Computed values

PBE+U predicts that Ba3PbTi4O12 (I4mm, no. 107) (remark: doubtful) has a mean electron effective mass of 1.01 m_e.
rev-vdW-DF2 predicts that a sheet of WSeTe (Pnnm, no. 58) (number of layers: 2) (remark: doubtful) has a mean electron effective mass of 0.53 m_e.